Calculations on Li2GeO3 (space group Cmc2_1) (element: Li) with r2SCAN, harmonic yield a one-dimensional root-mean-square displacement of lithium at 298 K from r2SCAN of 0.108 Å.